Computed values

[r2SCAN+rVV10] Pca2_1 Hf0.5Zr0.5O2 (011) slab in vacuum (8 cation layers), polarization along c, alternating Hf and Zr planes, 1 O replaced by NH per 37 Å² cell on each surface (remark: not checked against measurements; it may have no barrier to the lower form; only metastable): spacing between cation layers 7 and 8 (counted from the polarization's positive face) = 1.540 Å